Computed values

According to r²SCAN+rVV10, Zn2BaRb2S4 in C2/m, No. 12 has a minimum zinc–sulfur bond distance d_min of 2.27 Å, a minimum barium–sulfur bond distance d_min of 3.08 Å and a minimum rubidium–sulfur bond distance d_min of 3.37 Å. At the r²SCAN level, AgCs3F7 in P4/mbm, No. 127 shows a Curie transition temperature of 0.97 K, a magnetic ordering temperature in the mean-field approximation of 1.2 K, a Θ_CW of 1.2 K and a magnon bandwidth W of 1.5 meV.